Simulation summary

compound; system; functional; ²⁷Al quadrupolar coupling constant [MHz]; local spin population from Voronoi analysis [electrons]
corundum (aluminium oxide); Zr-Zn pair (Zr_Al–Zn_Al), charge +1, spin 1/2, about C1 symmetry, nucleus: Al with 6 O at 1.85 to 2.02 Å, 2.02 Å from the atom with the most spin; PBEsol on HSE06 geometries; 3.30; -0.003
2H-aluminium nitride; C-C pair (C_N–C_N), charge -1, spin 1/2, about Cs symmetry, nucleus: Al with 3 N at 1.89 to 1.92 Å and 1 C at 1.92 Å, 1.92 Å from the atom with the most spin, mean of 2 alike; PBEsol on HSE06 geometries; -6.12; 0.023